1. clean Ru(0001), reaction Ru(dmbd)(CO)3 → C9H9O3Ru* + H* (by C-H scission; Ru(dmbd)(CO)3 = tricarbonyl(2,3-dimethylbutadiene)ruthenium) at a full inhibitor layer of acetic acid (bound by AcOH → C2H3O2* + ½ H2; 7.6 per nm²), 1.57 nm² supercell, gas pressure 10 Pa: transition-state theory on r2SCAN+rVV10 (remark: not checked against measurements; from a constrained structure, not a true saddle; the final products' energy is unknown; the inhibitors move aside, over an unknown barrier; with estimated vibrations) log10(r_net / s⁻¹) per site at 150 °C, competing reactions neglected -59.1, log10(r_net / s⁻¹) per site at 250 °C, competing reactions neglected -48.4, log10(r_net / s⁻¹) per site at 350 °C, competing reactions neglected -41.0
2. the reaction Al(N(CH3)2)2* → Al(N(CH3)2)* + N(CH3)2* on Al-terminated RuAl(100): rev-vdW-DF2 (remark: this method missed its lab check) Ea from the adsorbed reactant 0.94 eV
3. thermal atomic layer deposition of Rh on Rh(211) using [RhCl(CO)2]2 and NH3, doses: 10 Pa for 2 s then 100 Pa for 10 s, with 5 s purges: a mean-field microkinetic model on r2SCAN+rVV10//rev-vdW-DF2 (worse than guessing on published processes) (remark: this model missed its lab check; every site acts as a step edge in the model; the model has no sink for the precursor's carbon, so any that stays limits growth; the slab's lower magnetic state isn't used; self-limited growth) net Rh gain per ALD cycle at a substrate temperature of 100 °C 7.7 atoms/nm², net Rh gain per ALD cycle at a substrate temperature of 200 °C 2.4 atoms/nm²
4. atomic O adsorbed on Mo(110) precovered with 11.4 O per nm², 1.75 nm² cell: rev-vdW-DF2 (remark: the layer rearranges into a lower form than its reference) net QTAIM charge on the adsorbate -1.01 e, ΔΦ_ads 0.09 eV, ω_max of the adsorbate (harmonic) 542 1/cm
5. P42/nmc-phase ZrO2(100) slab between two Ti-terminated TiN(111) contacts held at the same potential, 8 cation planes thick, clamped to the polar phase's lattice, pseudocubic indices, fourfold axis in the plane along the polar phase's long axis, rock-salt TiN strained to fit the film, abrupt single-domain model: LDA on r2SCAN+rVV10 geometries (remark: the same calculation in HSE06 missed its lab check; a band edge is near the Fermi level in r2SCAN+rVV10, so carriers may spill into the film) conduction band offset from the electrode Fermi level, mean of both interfaces 0.17 eV, hole barrier height averaged over both interfaces 3.84 eV
6. amorphous mixed oxide of indium, gallium and zinc in the atomic proportions 3:1:2, Ga atom (bonded to 4 O; 3.50 Å from the defect) at an O vacancy holding one H (charge +1; as H on metal; the missing O was bonded to 2 In and 1 Ga; nearest metals Ga at 1.8 Å, In at 2.2 Å, In at 2.4 Å, Ga at 3.4 Å and Zn at 3.5 Å): DFT (r2SCAN) (remark: not checked against measurements; a learned potential made the glass; without the cell's charged background, about 0.2 eV higher per unit of positive charge; with the core hole its sign may differ) initial-state contribution to the Ga 1s binding energy shift from the average over Ga atoms in the defect-free film 0.30 eV, defect-induced initial-state shift in the Ga 1s binding energy of the same atom 0.13 eV
7. otherwise H-saturated Si(001)(2×1) containing rebonded SB steps, reaction Br* + H* → HBr(g) (recombinative desorption) at the two atoms of the upper terrace's last dimer (Ge-Br and Ge-H), 4.73 nm² surface cell: r2SCAN+rVV10 (remark: not checked against measurements) ΔE_rxn (separated products) 2.35 eV, reaction energy with products still adsorbed 2.05 eV, energy required to desorb the gaseous product 0.30 eV
8. amorphous Al2O3 film surface with an areal OH density of 7.2/nm², reaction FC6H4NH2* → FC6H4NH2 at a full inhibitor layer of FC6H4NH2 (bound by FC6H4NH2 + OH* → C6H5NF* + H2O; 3.6 per nm²), 1.11 nm² supercell: transition-state theory on optB88-vdW//r2SCAN+rVV10 (remark: r2SCAN+rVV10 missed its lab check on layers' densities and losses; no saddle was found; one patch of a glass that a learned potential made; the loss may only thin the layer; the slab has a lower form; with estimated vibrations) log10(r_net / s⁻¹) per site at 150 °C, competing reactions neglected 1.4, log10(r_net / s⁻¹) per site at 250 °C, competing reactions neglected 4.8, log10(r_net / s⁻¹) per site at 350 °C, competing reactions neglected 7.0, log10(r_net / s⁻¹) per site at 450 °C, competing reactions neglected 8.6
9. monoclinic HfO2 [P2_1/c], rhodium at an interstitial site, spin state with total moment 1 μB for defect charge +2 and 0 μB for defect charge +1: DD-r2SCAN (remark: the host also self-traps holes; such values missed their lab check) Eem^vert (h⁺ capture, initial q = +1) 1.80 eV, vertical photoionization energy for hole emission from charge state +2 3.74 eV
10. amorphous SiO2 film surface with an areal OH density of 4.1/nm², bis(ethylbenzene)molybdenum adsorbed on a full inhibitor layer of trimethoxy(propyl)silane (bound by Si(nPr)(OMe)3 + H* → SiC5H13O2* + CH4O; 2.8 per nm²), 1.45 nm² supercell, gas pressure 10 Pa: transition-state theory on rev-vdW-DF2//r2SCAN+rVV10 (remark: not checked against measurements; one patch of a glass that a learned potential made; the slab has a lower form; with estimated vibrations) log10 of the fractional coverage of physisorbed or chemisorbed intact molecules in equilibrium with the gas at 250 °C, not counting reactions -9.4
11. a-InGaZnO4 (cooling rate 3 K/ps), In atom (neighbours O at 2.12, 2.13, 2.18, 2.55 and 2.57 Å; H at 1.77 Å; nearest metal Ga at 3.31 Å; 1.77 Å from the defect) at an O vacancy holding one H (charge 0; as H on metal; the missing O was bonded to 1 In, 1 Ga and 2 Zn; nearest metals Ga at 1.8 Å, Zn at 2.1 Å, In at 2.4 Å, Zn at 2.5 Å and Ga at 3.5 Å): LAK on r2SCAN geometries (remark: not checked against measurements; a learned potential made the glass; it may ionize in a larger cell; the isotropic part lacks core polarization; this form is never the stable one in HSE06) ¹¹⁵In hyperfine tensor average (Axx + Ayy + Azz)/3 184 MHz, A_min(¹¹⁵In) (hyperfine principal value of smallest magnitude) 172 MHz, intermediate-magnitude principal value of the ¹¹⁵In hyperfine tensor 175 MHz, principal ¹¹⁵In hyperfine coupling constant of greatest magnitude 204 MHz
12. complexation equilibrium [CrF(H2O)5]²⁺ + F⁻ ⇌ [CrF2(H2O)4]⁺ + H2O in water: r2SCAN-D4/SMD//B3LYP-D4 with 12 explicit outer waters (remark: the same calculation in ωB97M-V/SMD missed its lab check; the method's mean absolute error on like measurements is 1.9 log units) lg K for complex formation at 25 °C 2.9
13. insertion Si(CH3)4(g) + SiH2(g) → CH3SiH2Si(CH3)2CH3(g): ωB97X-D3(BJ) r_Si–C (broken bond, product geometry) 3.49 angstrom, MBO of the broken Si–C bond in the product 0.00, Si-Si distance (new bond in the product) 2.33 Å, Si-Si Mayer bond order (new bond in the product) 0.92, r_Si–C (new bond, product geometry) 1.88 angstrom, Mayer bond order between the newly bonded Si and C atoms in the product 1.10
14. amorphous TiO2 film surface with an areal OH density of 4.1/nm², HfCl4 adsorbed on a full inhibitor layer of aniline (bound by aniline + OH* → C6H6N* + H2O; 2.7 per nm²), less one molecule per cell,, 1.46 nm² supercell: rev-vdW-DF2//r2SCAN+rVV10 (remark: not checked against measurements; one patch of a glass that a learned potential made) adsorption energy for molecular (undissociated) adsorption, negative if favorable -2.06 eV
15. a-SiN:H ([H] = 20 at.%, cell composition Si44N62H26), one Kr atom, bottleneck site of one supercell, within a ring formed by 7 Si and 7 N atoms, centred 1.42 Å from the closest atom of the undistorted network, shortest contact Kr···H = 2.19 Å: rev-vdW-DF2 on r2SCAN+rVV10 geometries (remark: not checked against measurements; the glass is a bond-switching model; bonds of the glass change) permeation barrier (highest point on the lowest-barrier path through the glass, relative to the free gas) 4.58 eV, diffusion activation energy ED (maximum along the most favourable pathway through the glass, measured from the most stable site) 4.04 eV
16. gas-phase reaction TaCl4(NHiPr) → TaCl4(NH2) + propene: PBE0-D3(BJ) (remark: not checked against measurements) ΔH_298K for the reaction 86.1 kJ mol⁻¹, molar reaction entropy Δ_rS_m at 298 K and 1 bar 169 J/(mol K)